- dried amorphous SiO2, with strained, exposed Si and 1.4 free OH per nm², C atom (in C5H13AlO; bonded to 3 H and C; one of 2 alike) of reacted AlMe2(OiPr) (inserted into a surface Si-O bond), coverage 0.69 per nm²: PBEsol ΔSCF on r2SCAN+rVV10 geometries (remark: not checked against measurements; one small patch, and a learned potential made the glass; the surface is metastable, as it has a lower form; other products may be lower) C 1s core-level shift (CLS) referenced to the C atom with 3 H and one C as neighbors in an isolated AlMe2(OiPr) molecule 0.80 eV